hexagonal Ru3Si (P6_3/mmc); DFT (r2SCAN); formation energy: -0.1 eV atom⁻¹
orthorhombic TiNbSn2 (Pmm2); DFT (r2SCAN); formation energy: -0.2 eV atom⁻¹
cubic TiMnRuAl (F-43m); r2SCAN+rVV10; formation energy: -0.6 eV atom⁻¹
hexagonal GaO(CO2)F (P6_3mc); r2SCAN+rVV10; formation energy: -1.8 eV atom⁻¹
tetragonal ZnTi2GeS6 (I4_1/amd); DFT (r2SCAN); formation energy: -1.1 eV atom⁻¹
rhombohedral Sc3TiMnP5 (R3m); r2SCAN+rVV10; formation energy: -1.4 eV atom⁻¹
tetragonal NaMnAs (P4/nmm); DFT (r2SCAN); formation energy: -0.7 eV atom⁻¹
hexagonal Pb3MnO4 (P6_3/m); r2SCAN+U+rVV10; formation energy: -1.4 eV atom⁻¹
LiBeN (F-43m); DFT (r2SCAN); formation energy: -0.8 eV atom⁻¹
orthorhombic LaAuS (Pnma); r2SCAN+rVV10; formation energy: -1.6 eV atom⁻¹
monoclinic Ge2MoO6 (C2/c); r2SCAN+U; formation energy: -1.9 eV atom⁻¹
cubic InAl3P4 (P-43m); DFT (r2SCAN); formation energy: -0.6 eV atom⁻¹
monoclinic Ni2TiS4 (P2/m); DFT (r2SCAN); formation energy: -0.9 eV atom⁻¹
triclinic Mg3MoO6 (P-1), NSP calculation; r2SCAN+U; formation energy: -2.6 eV atom⁻¹
GeSi2P4 (P-1); r2SCAN+rVV10; formation energy: -0.1 eV atom⁻¹
orthorhombic SnNbO3F (Pna2_1); hybrid DFT (HSE06); formation energy: -2.4 eV atom⁻¹
orthorhombic MoBr3 (Fddd); r2SCAN+U+rVV10; formation energy: -0.9 eV atom⁻¹; vs experiment: MoBr3 (phase not stated): formation enthalpy -284 kJ/mol (298 K)
orthorhombic YGa4N5 (Cmc2_1); DFT (r2SCAN); formation energy: -0.9 eV atom⁻¹
monoclinic BiSnCl5 (P2_1/c); r2SCAN+rVV10; formation energy: -1.2 eV atom⁻¹
orthorhombic Bi2Fe2O5 (Pnma); r2SCAN+U+rVV10; formation energy: -1.4 eV atom⁻¹
cubic Mo (P4_132), NSP calculation; DFT (r2SCAN); formation energy: 0.4 eV atom⁻¹
orthorhombic TlTaS3 (Pnma); r2SCAN+rVV10; formation energy: -1.0 eV atom⁻¹
triclinic BaInAlSi (P1); DFT (r2SCAN); formation energy: -0.4 eV atom⁻¹
rhombohedral Pt3AlO2 (R-3m); DFT (r2SCAN); formation energy: -1.4 eV atom⁻¹